r2SCAN+rVV10 with HSE06 band edges gives Cu(111) on ZnTiO3(0001) (ilmenite structure) an n-type SBH of 2.34 eV.
r2SCAN+rVV10 predicts that I4/mmm TiH2(112) on Fm-3m GeTe(100) has a shortest interfacial contact distance of 2.40 Å and a dipole-induced potential shift at the interface of -1.00 eV.